Ge2PbSe4Sn (space group Pm, no. 6); rVV10 (remark: doubtful: the cell and its end members may not have kept one structure); energy of mixing from SnGeSe2 and PbGeSe2 in the P21/m structure 10.59 meV/atom
MgSb2 (space group P21/m), (010) surface, 4.0 Å film; optB88-vdW (remark: doubtful: it includes the strain energy of another functional's geometry); surface energy 0.46 J/m²